{"compound": "orthorhombic Zr₃RuO (zirconium ruthenium oxide)", "space_group": "#63", "method": "DFT-r2SCAN", "bulk modulus B0 [GPa]": 167}
{"compound": "tetragonal LaAg₅F₈ (lanthanum silver fluoride)", "space_group": "#119", "method": "DFT-r2SCAN", "bulk modulus B0 [GPa]": 75}
{"compound": "hexagonal Hf-Ti-Al compound Hf₃Ti₂Al₃", "space_group": "#193", "method": "DFT-r2SCAN", "bulk modulus B0 [GPa]": 120}
{"compound": "cubic KB₆ (potassium boride)", "space_group": "#221", "method": "DFT-r2SCAN", "bulk modulus B0 [GPa]": 139}
{"compound": "Cu2MgIn2S5", "space_group": "I-42d", "method": "r2SCAN+rVV10", "bulk modulus B0 [GPa]": 73}
{"compound": "orthorhombic Y-Rh-Sn compound YRhSn₂", "space_group": "#63", "method": "DFT-r2SCAN", "bulk modulus B0 [GPa]": 100}
{"compound": "trigonal Hf-Nb-Fe compound Hf₃NbFe₈", "space_group": "#156", "method": "DFT-r2SCAN", "bulk modulus B0 [GPa]": 151}
{"compound": "orthorhombic ScNiSi₃ (scandium nickel silicide)", "space_group": "#65", "method": "DFT-r2SCAN", "bulk modulus B0 [GPa]": 135}
{"compound": "monoclinic Mg₃Nb₂O₈ (magnesium niobium oxide)", "space_group": "#15", "method": "DFT-r2SCAN", "bulk modulus B0 [GPa]": 135}
{"compound": "tetragonal Al₂GeS", "space_group": "#122", "method": "r2SCAN+rVV10", "bulk modulus B0 [GPa]": 71}
{"compound": "rhombohedral Y₃N₂ (yttrium nitride)", "space_group": "#166", "method": "r2SCAN+D4", "bulk modulus B0 [GPa]": 102}
{"compound": "monoclinic Ni₃Ge₄ (nickel germanide)", "space_group": "#12", "method": "DFT-r2SCAN", "bulk modulus B0 [GPa]": 140}
{"compound": "orthorhombic GdAsTe", "space_group": "#62", "method": "r2SCAN+rVV10", "bulk modulus B0 [GPa]": 70}
{"compound": "Cr", "space_group": "Im-3m", "method": "DFT-r2SCAN", "bulk modulus B0 [GPa]": 107, "experiment": "bulk modulus = 161.87 GPa (cubic, 298 K)"}
{"compound": "monoclinic Li₃ScBr₆ (lithium scandium bromide)", "space_group": "#5", "method": "r2SCAN+rVV10", "bulk modulus B0 [GPa]": 21}
{"compound": "trigonal Ba₄PtTi₃O₁₂ (barium platinum titanium oxide)", "space_group": "#156", "method": "DFT-r2SCAN", "bulk modulus B0 [GPa]": 141}